Within r²SCAN + transition-state theory with r²SCAN vibrations, orthorhombic Cu3Al intermetallic in Pmmn (0.2 at.% excess Al, with the a axis shorter than b) (remark: this method missed its lab check on diffusion in compounds; leaves out a mechanism that could be faster; a lower path may exist) is found to have an Arrhenius activation energy of the c-axis mass-transport diffusion coefficient of Cu (not the tracer coefficient) at 300 °C of 1.86 eV, a lg D of Cu parallel to c at 100 °C, mass-transport diffusivity rather than tracer diffusivity, D in cm² s⁻¹ of -27.0, a lg D of Cu parallel to c at 300 °C, mass-transport diffusivity rather than tracer diffusivity, D in cm² s⁻¹ of -18.2, a lg D of Cu parallel to c at 400 °C, mass-transport diffusivity rather than tracer diffusivity, D in cm² s⁻¹ of -15.8, an Arrhenius pre-exponential term for net Cu transport diffusivity along [001], not tracer diffusivity of 0.01 cm²/s and an activation volume of the non-tracer, net-transport diffusivity of Cu in the [001] direction of 0.85 atomic volumes.
tetragonal CuAl2 intermetallic in I4/mcm (0.2 at.% excess Cu) was studied in RPBE + transition-state theory with r²SCAN vibrations (remark: the same calculation in r2SCAN missed its lab check on diffusion in compounds; a lower path may exist), where its activation energy for net-transport (non-tracer) diffusion of Cu in the basal plane at 300 °C equals 1.72 eV, its log10[D_Cu (cm² s⁻¹)] for net mass transport, not tracer diffusion, at 100 °C, ⊥ c equals -24.5, its log10[D_Cu (cm² s⁻¹)] for net mass transport, not tracer diffusion, at 300 °C, ⊥ c equals -16.5 and its log10[D_Cu (cm² s⁻¹)] for net mass transport, not tracer diffusion, at 400 °C, ⊥ c equals -14.2.